Computed values

Q: What does r²SCAN give for Sr<sub>2</sub>Ni<sub>3</sub>IrSn<sub>4</sub> (space group P-4m2, No. 115)?
A: The average QTAIM atomic volume of Sr is 18.5 Å³, the average QTAIM atomic volume of Ni is 17.7 Å³, the average QTAIM atomic volume of Ir is 25.7 Å³ and the average QTAIM atomic volume of Sn is 23.6 Å³.

Task: estimate the r²SCAN+rVV10 result for Rb<sub>2</sub>CaYbBi<sub>2</sub> (space group P-4m2, No. 115).
Answer: average QTAIM atomic volume of Rb 34.9 Å³, average QTAIM atomic volume of Ca 17.0 Å³, average QTAIM atomic volume of Yb 22.8 Å³ and average QTAIM atomic volume of Bi 69.6 Å³

Task: estimate the r²SCAN+rVV10 result for C<sub>11</sub>H<sub>16</sub>O<sub>8</sub> (space group P2<sub>1</sub>, No. 4).
Answer: average QTAIM atomic volume of C 7.1 Å³, average QTAIM atomic volume of H 4.9 Å³ and average QTAIM atomic volume of O 15.3 Å³

Task: estimate the r²SCAN result for PtSeCl (space group P4<sub>2</sub>/mmc, No. 131).
Answer: average QTAIM atomic volume of Pt 18.0 Å³, average QTAIM atomic volume of Se 23.2 Å³ and average QTAIM atomic volume of Cl 28.9 Å³

Q: What does r²SCAN+rVV10 give for C12H12BrIO2 (space group P-1)?
A: The average QTAIM atomic volume of C is 9.9 Å³, the average QTAIM atomic volume of H is 6.4 Å³, the average QTAIM atomic volume of O is 15.3 Å³, the average QTAIM atomic volume of I is 48.6 Å³ and the average QTAIM atomic volume of Br is 37.0 Å³.

Task: estimate the r²SCAN result for Sr2CeZrO6 (space group P21/c).
Answer: average QTAIM atomic volume of Sr 16.8 Å³, average QTAIM atomic volume of Ce 15.4 Å³, average QTAIM atomic volume of Zr 10.1 Å³ and average QTAIM atomic volume of O 15.0 Å³

Task: estimate the r²SCAN result for Ti<sub>5</sub>Ir<sub>4</sub>Pt (space group P4/mmm, No. 123).
Answer: average QTAIM atomic volume of Ti 9.1 Å³, average QTAIM atomic volume of Ir 20.7 Å³ and average QTAIM atomic volume of Pt 21.6 Å³

Task: estimate the r²SCAN result for YZr<sub>3</sub>Co<sub>8</sub> (space group R3m, No. 160).
Answer: average QTAIM atomic volume of Y 13.7 Å³, average QTAIM atomic volume of Zr 14.0 Å³ and average QTAIM atomic volume of Co 14.4 Å³

Task: estimate the r²SCAN+U+rVV10 result for ZnNi<sub>2</sub>O<sub>3</sub>(O<sub>2</sub>) (space group Pmmn, No. 59).
Answer: average QTAIM atomic volume of Zn 12.6 Å³, average QTAIM atomic volume of Ni 9.7 Å³ and average QTAIM atomic volume of O 14.1 Å³

Task: estimate the r²SCAN result for Ti<sub>4</sub>Pd<sub>2</sub>Pt<sub>3</sub> (space group C2/m, No. 12).
Answer: average QTAIM atomic volume of Ti 9.9 Å³, average QTAIM atomic volume of Pd 17.8 Å³ and average QTAIM atomic volume of Pt 21.3 Å³

Q: What does r²SCAN give for Ta2NbZn (space group P21/m)?
A: The average QTAIM atomic volume of Ta is 17.8 Å³, the average QTAIM atomic volume of Nb is 17.0 Å³ and the average QTAIM atomic volume of Zn is 15.9 Å³.

Task: estimate the r²SCAN result for Ba<sub>2</sub>Mg<sub>4</sub>Zn<sub>3</sub>In (space group P-4m2, No. 115).
Answer: average QTAIM atomic volume of Ba 30.5 Å³, average QTAIM atomic volume of Mg 11.2 Å³, average QTAIM atomic volume of Zn 41.0 Å³ and average QTAIM atomic volume of In 43.4 Å³